1. Ge3H12GaN (space group R3m, no. 160): PBEsol+D3(BJ) hole mass (harmonic mean over directions) 1.995 m_e
2. Pt (space group Fm-3m): HSEsol+SOC density of states within about 0.4 eV of the Fermi level 1.117 states/eV per atom
3. Sr2Au3Ge (strontium gold germanide) (space group R-3m, no. 166), biaxially strained by +1.5% in the (0001) plane: r2SCAN-L (remark: doubtful) energy relative to the unstrained cell 2.845 meV/atom
4. RhGeO4 (space group Cmmm, no. 65), uniaxial strain ∥ [010]: +2%, transverse dimensions constant: LDA lowest optical phonon at the zone centre (negative if imaginary) 109.9 cm⁻¹
5. Pb2TeCl2 (space group P-3m1, no. 164): PBEsol elastic Debye temperature 147.6 K
6. intermetallic Ti3WRu4 (space group P4/mmm, no. 123): r2SCAN density 10.50 g/cm³, mean distance to the nearest neighbour 2.645 Å, lattice constant a 3.038 Å, lattice constant c 12.54 Å, mean distance from the W site to its 8 nearest neighbours 2.729 Å
7. CsRbTe2 (space group Pmc21), +1% biaxial strain in the (001) plane: r2SCAN energy relative to the unstrained cell 0.556 meV/atom, mean in-plane stress, positive in tension 0.201 GPa
8. Hf2Zr2N3 (hafnium zirconium nitride) (space group I4/mmm, no. 139): LDA computed band gap 0.00 eV
9. intermetallic HfPtAg (space group I4mm, no. 107): HSE06 (remark: without LO-TO splitting) highest zone-center phonon 185 cm-1
10. Mn3Ge (manganese germanide) (space group I4/mmm, no. 139), biaxially strained by +1% in the (100) plane: PBEsol (remark: not the ground state) magnetic moment 1.17 μB/atom [lab value: unstrained Mn3Ge (D0_22, I4/mmm): saturation moment per atom = 0.23 μB (298 K, composition Mn3.4Ge)]
11. ordered Ba0.5Sr0.5FeO3 (space group Fm-3m, no. 225): r2SCAN volume 11.8 Å³/atom
12. intermetallic Au3Ag4 (space group Immm, no. 71), +3.6% uniaxial deformation along [010]: r2SCAN+SOC density of states within about 0.2 eV of the Fermi level 0.238 states/eV per atom, energy relative to the unstrained cell 4.221 meV/atom, uniaxial stress, positive in tension 2.238 GPa
13. MgAuZn2Se4 (space group I-42m), +2.4% biaxial strain in the (001) plane: HISS (remark: without LO-TO splitting) highest zone-center phonon 264 cm-1
14. CsLiSnCl6 (cesium lithium tin chloride) (space group P312, no. 149): DD-r2SCANH computed band gap 6.79 eV
15. NiPtGeSi (space group Pmn2_1, no. 31): r2SCAN+rVV10 volume 14.2 Å³/atom
16. ordered Cs2Sr2As0.5P0.5Bi (space group I4mm, no. 107): TM computed smallest direct gap 1.033 eV